Computed values

With r2SCAN+rVV10, we obtain for a free-standing (-111) slab of monoclinic (P21/c) HfO2 with 8 cation layers (4 H2O adsorbed on each surface per 44 Å² cell) (remark: not checked against measurements) a σ_surf along the 6.69 Å cell vector (tension-positive convention) of 1.21 N/m, a tension-positive surface stress at right angles to the cell's 6.69 Å side of 1.71 N/m and an absolute off-diagonal component of the surface stress tensor, with one axis along the 6.69 Å cell edge of 0.11 N/m.